Ir interstitial in hydrogenated amorphous silicon carbonitride (a-SiCN:H, 39 at.% H), -1 charge state, Fermi level at the middle of the gap, averaged over supercells using the most stable site in each by DFT-r2SCAN (remark: not checked against measurements; the glass is a bond-switching model) => formation energy with μ_Ir = E(bulk Ir) 1.84 eV, solution energy referenced to the isolated Ir atom -5.27 eV
densified SiO2 glass, one triplet O2 molecule, site of lowest insertion energy in one supercell, nearest atom of the unperturbed glass 2.96 Å from its center, tightest contact O–O 2.88 Å by r2SCAN on r2SCAN+rVV10 geometries (remark: not checked against measurements; the glass is a bond-switching model; the search can miss sites where the gas takes an electron or reacts) => solution energy E_sol (gas-phase reference, negative = bound) -0.06 eV
Ni3Si [Pm-3m], one N atom captured by the Ni monovacancy, N neighboring 5 Ni, incl. Ni vacancy formation, μ_N from N2(g), μ_Ni from pure Ni by RPBE on rescaled r2SCAN geometries (remark: not checked against measurements) => solution energy E_sol excluding zero-point energy 2.87 eV, ΔE_sol (with r2SCAN ZPE correction) 2.92 eV
OsAl [Pm-3m], B trapped at a vacancy of Al, B next to 8 Os and 6 Al, including the vacancy's formation, B taken from α-rhombohedral B, removed Al referred to the pure element by RPBE on rescaled r2SCAN geometries (remark: not checked against measurements) => solution energy E_sol excluding zero-point energy 1.97 eV
amorphous silicon oxycarbide with 9% C and without H, containing one interstitial Mo atom, +2 charge state, Fermi level at the middle of the gap, averaged over supercells using the most stable site in each by DD-PBE0 on r2SCAN geometries (remark: not checked against measurements; the glass is a bond-switching model) => solution energy referenced to the isolated Mo atom -0.93 eV
an extra Ir atom in amorphous W4N, relaxed from the largest voids, mean over sites by DFT-r2SCAN (remark: not checked against measurements; a learned potential made the glass) => formation energy with μ_Ir = E(bulk Ir) 0.07 eV
excess Cu atom in non-crystalline La2Si2O7, +1 charge state, Fermi level at the middle of the gap, averaged over supercells using the most stable site in each by r2SCAN+rVV10 on r2SCAN geometries (remark: not checked against measurements; a learned potential made the glass; the glass settled further in some cells) => formation energy with μ_Cu = E(bulk Cu) 0.62 eV, solution energy referenced to the isolated Cu atom -3.51 eV
one additional La atom in an amorphous SiO2 network carrying one OH group per six Si atoms, +1 charge state, Fermi level at the middle of the gap, averaged over supercells using the most stable site in each by HSE06 on r2SCAN geometries (remark: not checked against measurements; the glass is a bond-switching model) => solution energy referenced to the isolated La atom -8.01 eV